Calculated properties

Q: What does SCAN+rVV10 give for a substitutional mercury impurity at the cadmium site in stannite SnCdCu<sub>2</sub>Te<sub>4</sub> (substituted fraction x = 1/4) (remark: doubtful: it includes the strain energy of another functional's geometry)?
A: The substitution energy E<sub>sub</sub> is 0.52 eV.

Q: What does rev-vdW-DF2 give for Mg substituting for Zn in Ca2Zn3Al [P63/mmc] (1 in 18) (remark: doubtful: it includes the strain energy of another functional's geometry)?
A: The substitution energy E<sub>sub</sub> is 0.36 eV.